crystal; case; method; remark; result
hydroxylated anatase TiO2(001), with 4.7 terminal OH per nm²; C atom (bonded to 3 H and C) of intact adsorbed EtOH, coverage 0.78 per nm²; PBEsol ΔSCF on r2SCAN+rVV10 geometries; the real surface's full reconstruction is left out; C 1s binding energy (referenced to the vacuum level of the adsorbate-free surface, calibrated to one measured line) 290.43 eV
clean (100) surface of TiN; "C atom (in C2H5Zn; bonded to 3 H and C) of the adsorbed product of the step ZnEt2 → ZnEt* + Et*, surface coverage 0.86 nm⁻²"; RPBE ΔSCF on r2SCAN+rVV10 geometries; "its lab check passed, but had no case like this; the product may have lower forms"; C 1s core-level binding energy (CLBE, Fermi-level reference, aligned to one measured peak) 285.38 eV
amorphous SiO2 with 2.1 OSiMe3 and 2.1 OH per nm²; "C atom (in C4H13HfO4; bonded to 3 H and O; C-O 1.40 Å; one of 3 alike) of reacted Hf(OMe)4 (turned into C4H13HfO4 (with H from the slab, on O)), coverage 0.69 per nm²"; HSE06 ΔSCF on r2SCAN+rVV10 geometries; "its lab check passed, but had no case like this; one small patch, and a learned potential made the glass; the surface is metastable, as it has a lower form; other products may be lower"; C 1s binding energy (referenced to the vacuum level of the adsorbate-free surface, calibrated to one measured line) 290.63 eV
1 ML H(fcc)/Ru(0001); "C atom (in C16H40N4Ta, which has no bond to the surface; bonded to 3 H and C; one of 9 alike) of reacted Ta(NtBu)(NEt2)3 (turned into C16H40N4Ta (with H from the slab, with no bond to the surface)), surface coverage 0.63 nm⁻²"; r2SCAN ΔSCF on r2SCAN+rVV10 geometries; "its lab check passed, but had no case like this; other products may be lower; the hole is probably overscreened in this small cell"; C 1s core-level binding energy (CLBE, Fermi-level reference, aligned to one measured peak) 285.50 eV
hydroxylated monoclinic ZrO2(-111) surface (4.5 bridging OH/nm²); "C atom (bonded to H, 2 C and Co; one of 5 alike) of intact adsorbed CoCp(CO)2, surface coverage 0.75 nm⁻²"; r2SCAN ΔSCF on r2SCAN+rVV10 geometries; its lab check passed, but had no case like this; C 1s binding energy (referenced to the vacuum level of the adsorbate-free surface, calibrated to one measured line) 290.42 eV
clean (111) surface of Cu2O; "C atom (in C4H10AlO; bonded to 3 H and Al) of reacted AlMe2(OiPr) (split into C4H10AlO (on Cu and O) and CH3 (on O)), surface coverage 0.81 nm⁻²"; HSE06 ΔSCF on r2SCAN+rVV10 geometries; "its lab check passed, but had no case like this; another termination may be more stable; the surface is metastable, as it has a lower form; includes a rearrangement of the slab; other products may be lower"; C 1s binding energy (referenced to the vacuum level of the adsorbate-free surface, calibrated to one measured line) 288.62 eV
hydroxylated monoclinic HfO2(001) surface (7.6 bridging OH/nm²); "C atom (in C9H17N2Zr; bonded to 3 H, N and Zr) of the adsorbed product of the step O-H* + ZrCp(NMe2)3 → O-Zr(C5H5)(NMe2)2* + HNMe2, surface coverage 0.95 nm⁻²"; r2SCAN ΔSCF on r2SCAN+rVV10 geometries; "its lab check passed, but had no case like this; the product may have lower forms"; C 1s binding energy (referenced to the vacuum level of the adsorbate-free surface, calibrated to one measured line) 291.01 eV
hydroxylated (111)-oriented slab of bixbyite In2O3 with 3.4 bridged OH groups per nm²; "C atom (in C8H24N4Ta; bonded to 3 H and N; one of 8 alike) of the adsorbed product of the step O-H* + Ta(NMe2)5 → O-Ta(NMe2)4* + HNMe2, surface coverage 0.56 nm⁻²"; HSE06 ΔSCF on r2SCAN+rVV10 geometries; "its lab check passed, but had no case like this; the product may have lower forms"; C 1s binding energy (referenced to the vacuum level of the adsorbate-free surface, calibrated to one measured line) 290.18 eV